Computed values

DD-PBE0 on HSE06 geometries predicts that substitutional Al on the Si site paired with substitutional B on the Si site in beta-SiC (3C polytype, charge -1, spin 1/2, about Cs symmetry, nucleus: C with 4 Si at 1.88 to 1.89 Å, 2.97 Å from the atom with the most spin, mean of 2 alike) has an isotropic ¹³C hyperfine coupling a of 6.14 MHz, an axial ¹³C hyperfine coupling b (A∥ = a + 2b) of 4.40 MHz and a net spin on the atom (in its Voronoi cell) of 0.039 electrons.
hybrid DFT (HSE06) predicts that N at a substitutional site paired with S at a substitutional site in diamond (C) (charge +2, spin 1/2, about C3v symmetry, nucleus: C with 4 C at 1.52 to 1.54 Å, 5.35 Å from the atom with the most spin, mean of 3 alike) has an isotropic ¹³C hyperfine coupling a of 7.57 MHz, an axial ¹³C hyperfine coupling b (A∥ = a + 2b) of 0.98 MHz, a net spin on the atom (in its Voronoi cell) of 0.007 electrons, a net s spin on the atom (in its PAW sphere) of 0.001 electrons and a net p spin on the atom (in its PAW sphere) of 0.004 electrons.